one N atom replacing one O atom in amorphous In-Ga-Zn oxide (In:Ga:Zn atomic ratio 2:2:1), oxygen position formerly bound to one zinc (1.91 Å) and three indium atoms (2.14, 2.18, 2.25 Å) by HSE06 (relaxed in HSE06) (remark: a learned potential made the glass; not checked against measurements, and a related check on crystals missed; one site in one model) => (+/0) thermodynamic transition level below the conduction band edge 0.91 eV, (+/0) thermodynamic transition level above the valence band edge 1.74 eV
Si(100)-(2×1) surface with every surface dimer terminated by one F per atom, etch step (*Ge)SiF3 → *GeF + SiF2(g) (SiF2 leaving; once the site has reacted with 2 F2; Ge in place of three of the site's Si neighbours), 1.18 nm² surface cell by transition-state theory on rev-vdW-DF2//r2SCAN+rVV10 (remark: r2SCAN+rVV10 missed its lab check on barriers; a higher saddle may lie on the way; the products lie above the transition state; the saddle may be that of another motion) => log10 of the first-order rate constant k (s⁻¹) for crossing the barrier at 25 °C -25.7, log10 of the first-order rate constant k (s⁻¹) for crossing the barrier at 250 °C -8.4, log10 of the first-order rate constant k (s⁻¹) for crossing the barrier at 600 °C 0.8
bcc Mo Σ5 (310)[001] symmetrical tilt grain boundary containing S, interstitial site, solute coverage 6.37 atoms/nm² by r2SCAN + Landauer transport (remark: this method missed its lab check on pure metals' clean boundaries; the solute changed the boundary's structure; may not be converged) => ΔRA relative to the clean boundary 0.754 fΩ m², resistance-area product 1.42 fΩ m², ⟨R⟩, average electron reflection probability 63.6 %, Landauer conductance divided by cross-sectional area 0.4472 ×10¹⁵ S/m²
beta-Si3N4 (space group P63/m), Hg on Si's site, charge -2 by r2SCAN => mean Bader charge on 3 N atoms at 2.1 Å from the defect centre -2.09 e, net atomic charge from Bader analysis for one N atom 2.2 Å from the center of the defect -2.11 e, mean Bader charge on 4 Si atoms at 3.0 Å from the defect centre 3.09 e, net atomic charge from Bader analysis for one N atom 3.1 Å from the center of the defect -2.31 e, net atomic charge from Bader analysis for one Si atom 3.1 Å from the center of the defect 3.08 e, mean Bader charge on 3 Si atoms at 3.2 Å from the defect centre 3.09 e
gas-phase electron-impact dissociative ionization MoO2Cl2(OH2) + e⁻ → Cl⁺ + MoO2Cl(OH2) + 2e⁻ by ωB97M-V//ωB97X-D3(BJ) (remark: not checked against measurements) => E_th (thermochemical, 0 K) 16.40 eV
amorphous In-Ga-Zn oxide (In:Ga:Zn = 1:4:1), Ga atom (neighbours O at 1.78, 1.85 and 1.85 Å; nearest metal In at 3.01 Å; 1.67 Å from the defect) at an O vacancy (charge +1; the missing O was bonded to 1 In, 1 Ga and 1 Zn; nearest metals Ga at 1.7 Å, In at 2.0 Å, Zn at 2.5 Å, Ga at 3.2 Å and Ga at 3.5 Å) by r2SCAN (remark: not checked against measurements; a learned potential made the glass; this method's Ga and In couplings were 30 to 70% too small in two measured radicals; the isotropic part lacks core polarization; this form is never the stable one in HSE06) => isotropic average Tr(A)/3 of the ⁶⁹Ga hyperfine tensor 754 MHz, ⁶⁹Ga principal hyperfine coupling (smallest in magnitude) 701 MHz, principal ⁶⁹Ga hyperfine coupling constant of intermediate magnitude 705 MHz, ⁶⁹Ga hyperfine principal value (largest in magnitude) 856 MHz
wurtzite GaN doped with Ti (18.8% of cation sites), charge-compensated by cation vacancies (6.25% of cation sites), single-domain, fully relaxed Ga36Ti9N48 supercell, one special quasi-random structure by r2SCAN+rVV10 => clamped-ion term e33^(0) -0.97 C/m², e33^int 2.05 C/m², C33 (clamped-ion) 421 GPa
pair of neutral P and Ag atoms in vacuum, state: lowest found, energy reference: free atoms by scalar-relativistic ωB97M-V (remark: not checked against measurements) => pair potential V(r) at r = 2 Å -0.952 eV, pair potential V(r) at r = 2.2 Å -1.642 eV
iridium (211) surface with adsorbed CH2CHCH2, surface cell area 1.09 nm² by rev-vdW-DF2 (remark: a forced packing, past saturation) => WF at 6.4 per nm² 4.30 eV, mean Bader charge per adsorbate at 6.4 per nm² -0.21 e, WF at 7.3 per nm² 4.35 eV, mean Bader charge per adsorbate at 7.3 per nm² -0.14 e
gaseous C4H2, name: butadiyne by ωB97M-V//ωB97X-D3(BJ) => cation relaxation energy (E_relaxed − E_neutral geometry) -0.13 eV
a-Al2O3, reaction Al-O + CH3OH → Al-OCH3 + H-O of one molecule with one Al-O bond, single reaction site picked for a low TS: breaking bond 2.08 Å, first shell of attacked Al 5 O, first shell of leaving O 3 Al, angles to the bond at leaving atom 88° and 125° by rev-vdW-DF2 on r2SCAN+rVV10 geometries (remark: not checked against measurements; a learned potential made the glass; other bonds change too; the search is unsure in glasses with a metal) => energy of the pre-reaction complex relative to the gas-phase molecule and the bare glass 1.37 eV
clean Mo(110) vs. amorphous SiO2 with 4.1 OH/nm², initial uptake of Mo(CO)6 after the inhibitor (dimethylamino)trimethylsilane (100 Pa; a full layer wherever it stays), 10 Pa precursor partial pressure by transition-state theory on rev-vdW-DF2//r2SCAN+rVV10 (no better than guessing on published processes) (remark: this method missed its lab check on sticking probabilities; first steps on ideal surfaces, not a film's selectivity; one patch of a glass that a learned potential made; the slab has a lower form; this approach missed its lab check on selectivity; uptake on Mo(110) is rough; uptake on SiO2 is rough) => log10 of the ratio of the uptake rate on Mo(110) to that on SiO2 at 150 °C 14.3, log10 of the ratio of the uptake rate on Mo(110) to that on SiO2 at 250 °C 11.3
Ru at the coincidence interface of Mo(110) with β-Si3N4(0001), most stable site, one solute atom per 1.05 nm², matched at 15:2 surface cells, rotated by 19.5°, Si3N4 strained by 3.6% and 1.5% by r2SCAN (remark: an idealized interface, with no sites tried inside the Si3N4) => d_min(Ru-Si) at the Ru solute 2.36 Å, d_min(Ru-Mo) at the Ru solute 2.50 Å, d_min(Ru-N) at the Ru solute 3.23 Å, Bader charge of solute Ru -0.99 e, V_Voronoi of the Ru solute 15.2 Å3
CoF2(OH)(H2O)⁻ (aq), tetrahedral, quartet by B3LYP-D4/C-PCM with no outer waters => bond distance between Co and F 1.927 Å, d(Co–OH) 1.924 Å, Co–O(water) bond distance 2.135 Å
gaseous Mo(C2H4)(CO)3⁺, doublet, cation of: tricarbonyl(ethylene)molybdenum by ωB97X-D3(BJ) => shortest central atom–ligand distance d(Mo–C) 1.972 Å, largest Mo–C separation between centre and ligand 2.417 Å, minimum bond angle θ(C–Mo–C) 82 deg, largest ∠C–Mo–C 90 deg, smallest C-Mo-C2H4 angle 95 degrees, largest C-Mo-C2H4 angle 175 degrees
amorphous InGaZnO4 of low density (4.75 g/cm³), In atom (bonded to 5 O; 3.20 Å from the defect) at interstitial H (charge +1; as a hydroxyl; nearest metals Ga at 2.4 Å, Ga at 2.6 Å, Zn at 2.7 Å, Zn at 2.9 Å and In at 3.2 Å) by LAK on r2SCAN geometries (remark: such values missed their lab check, which had only other elements; a learned potential made the glass) => ¹¹⁵In nuclear quadrupole coupling constant (C_Q) 124 MHz
the product complex of the gas-phase protolysis Rh(CH2CHCH2)3 + H2O2 → Rh(CH2CHCH2)2(OOH) + CH3CHCH2, singlet by ωB97M-V//ωB97X-D3(BJ) (remark: not checked against measurements) => enthalpy at 298 K with respect to the infinitely separated reactants -15.6 kJ mol⁻¹
gaseous Mo(allyl)(CO), name: (allyl)(carbonyl)molybdenum by ωB97M-V without VV10//ωB97X-D3(BJ) (remark: not checked against measurements; a ground state's spin is unsure) => orientationally averaged static electronic polarizability 13.9 Å3
cubic boron monoarsenide (space group F-43m), N interstitial (N_i), charge state +1, free-carrier scattering neglected by HSE06 (partly with r2SCAN force constants) + T-matrix and Boltzmann transport (remark: the same calculation in r2SCAN missed its lab check on dopants that give free carriers; from a small supercell, whose images affect the defect strongly; rough, as an atom is too loosely held to be harmonic) => number density of defects degrading the 300 K lattice thermal conductivity by 10% 4.7e+17 cm⁻³, number density of defects degrading the 300 K lattice thermal conductivity by 50% 4.8e+18 cm⁻³
formation of [In(C2H3O2)2(H2O)4]⁺ from [In(C2H3O2)(H2O)5]²⁺ and C2H3O2⁻ with release of H2O in aqueous solution, ligand, in any protonation state: acetate by PBE0-D3(BJ)/SMD//B3LYP-D4 with no outer waters (remark: the same calculation in ωB97M-V/SMD missed its lab check; the method's mean absolute error on like measurements is 8.8 log units) => log10 of the complex formation constant at 25 °C 10.5
substitution of H2O in [Mn(H2O)6]²⁺ by F⁻ to give [MnF(H2O)5]⁺ in water by ωB97M-V/SMD//B3LYP-D4 with no outer waters (remark: this method missed its lab check; the method's mean absolute error on like measurements is 8.1 log units) => log10 of the complex formation constant at 25 °C 14.3, Δ_rG° at 25 °C -81.6 kJ mol⁻¹
high-pressure monoclinic niobium trisulphide, r2SCAN-relaxed structure, b < a < c by PBEsol + Boltzmann transport with a constant relaxation time (remark: the same calculation in r2SCAN missed its lab check on Hall coefficients for a constant mean free path; without dispersion, so weakly bound layers or chains may lie too far apart; a component's sign depends on the scattering that is assumed; so anisotropic that a polycrystal's value can lie far from the mean; numerically unsure, as it hardly conducts in one direction) => 295 K ordinary Hall coeff. (low field, avg. over directions, − for electrons, + for holes) -33.2 ×10⁻¹⁰ m³/C
bare RuAl(110), surface Al atom (bonded to 6 Ru and 3 Al, and to C and Ru of the adsorbate; level with the adsorbate-free surface's top heavy atom) beside intact adsorbed tricarbonyl(1,3-cyclohexadiene)ruthenium, coverage 1.00 per nm² by r2SCAN+rVV10 => shortest Al–Ru bond 2.50 Å, distance from Al to its farthest bonded Ru neighbor 2.72 Å, shortest Al–Al bond length 2.91 Å, longest Al-Al bond distance 3.01 Å, length of the Al-C bond to the adsorbed species 2.31 Å, length of the Al-Ru bond to the adsorbed species 2.64 Å
gas-phase dissociation HN3⁻ → N2H⁻ (as loosely held pieces) + N, parent molecule: hydrazoic acid by ωB97M-V//ωB97X-D3(BJ) (remark: not checked against measurements; the ion is at best metastable) => dissociation energy at 0 K 3.21 eV
wurtzite ZnO (10-10) slab model (space group P63mc, 6 cation layers, no substrate), peroxo groups on both faces, from 1 extra O on each per 34 Å², 2×1 cell by r2SCAN on r2SCAN+rVV10 geometries (remark: not checked against measurements) => γ_surf (mean of both faces, relative to the crystal and free O2 at 0 K) 1.6 J m-2, E − E(bulk P63mc wurtzite + free O2) at 0 K 280.9 meV per cation, ΔE per O added as peroxide (from bare film + O2, ΔE < 0 favourable) 1.028 eV, vacuum-level difference ΔE_vac between the two sides (absolute value) 0.00 eV
gas-phase reaction Zn(C2H5)I → ZnI + C2H5 by CCSD(T)//PBE0-D3(BJ) (remark: not checked against measurements) => reaction enthalpy at 298 K 292.6 kJ mol⁻¹
[Zn(C2H4N4)(H2O)5]²⁺(aq), octahedral, singlet, ligand bound by 1 ring N, protonated at ring N; ligand, in any protonation state: 3-amino-1,2,4-triazole by ωB97M-V/SMD//B3LYP-D4 with no outer waters => WBI(Zn–N_ring) 0.18, smallest Zn–O(water) Wiberg bond index (WBI) 0.10, greatest Zn–O_w Wiberg index among the water ligands 0.11
titanium tin carbide MAX phase (space group P6_3/mmc) by RPBE (remark: not checked against measurements) => resistivity–mean free path product for transport along a, constant-λ approximation 10.7 ×10⁻¹⁶ Ω m², ρ₀λ product along c (constant mean free path approximation) 28.8 ×10⁻¹⁶ Ω m², direction-averaged ρ₀λ product (constant mean free path approximation) 13.6 ×10⁻¹⁶ Ω m²
NbO2 (niobium(IV) oxide) (space group I4_1/a) by rev-vdW-DF2 => top of the phonon spectrum, neglecting LO/TO splitting 737 cm-1, zero-point vibrational energy (ZPVE) 0.067 eV/atom, S_vib at 298 K per mole of formula units 54.8 J/(mol K)
Ca (space group Im-3m) by r2SCAN (remark: not checked against measurements; the lattice has imaginary phonons at 295 K in one or more functionals) => Ca s-orbital share of the PDOS at E_F 9 %, Ca p-orbital share of the PDOS at E_F 50 %, Ca d-orbital share of the PDOS at E_F 41 %
the gas-phase ion-pair formation e⁻ + Mo(CO)5(PMe3) → Mo(CO)4(PMe3)⁻ + CO⁺ + e⁻ by B2GP-PLYP-D3(BJ)//ωB97X-D3(BJ) (remark: not checked against measurements) => E_th (thermochemical, 0 K) 14.43 eV
3-atom Mo cluster on bare bixbyite In2O3(111), putative ground state, reactive adsorption included by rev-vdW-DF2 (remark: the same calculation in r2SCAN+rVV10 missed its lab check; it reacts with the surface, and a lower structure may well be missing) => energy per atom to break the cluster up completely into isolated adatoms on the surface -0.31 eV, formation energy per atom relative to the bulk metal 0.78 eV, mean adsorption energy per atom relative to free atoms (positive = exothermic) 5.98 eV